crystal; space group; system; method; ħω_p (r2SCAN, incl. any SOC correction) [eV]
IrRh3Sc4; I4/mmm; -; the bands' velocities (r2SCAN, with PBEsol's spin-orbit correction); 3.57
GeLi3Pt4; Cmmm; spin-orbit: if heavy; the bands' velocities (r2SCAN, with PBEsol's spin-orbit correction); 5.02
OSnZr3; Cmcm; -; the bands' velocities (r2SCAN, with PBEsol's spin-orbit correction); 3.08
D019 Ir3W; P63/mmc; spin-orbit: if heavy; the bands' velocities (r2SCAN, with PBEsol's spin-orbit correction); 4.57
TiW7; P4/mmm; -; the bands' velocities (r2SCAN, with PBEsol's spin-orbit correction); 5.71
Al3CuGa2HfTi; Pmm2; spin-orbit: if heavy; the bands' velocities (r2SCAN, with PBEsol's spin-orbit correction); 4.94
B6HfZr2; R-3m; spin-orbit: if heavy; the bands' velocities (r2SCAN, with PBEsol's spin-orbit correction); 4.52
HfN2Zr; R-3m; spin-orbit: if heavy; the bands' velocities (r2SCAN, with PBEsol's spin-orbit correction); 7.79
ScHfN2; R-3m; spin-orbit: if heavy; the bands' velocities (r2SCAN, with PBEsol's spin-orbit correction); 6.74
BaPt3Zn2; Cmcm; -; the bands' velocities (r2SCAN, with PBEsol's spin-orbit correction); 2.50
Ca2K5Na2Te3; P-3m1; spin-orbit: if heavy; the bands' velocities (r2SCAN, with PBEsol's spin-orbit correction); 2.69
HfIr3OsSb4Ti3; R3m; spin-orbit: if heavy; the bands' velocities (r2SCAN, with PBEsol's spin-orbit correction); 2.02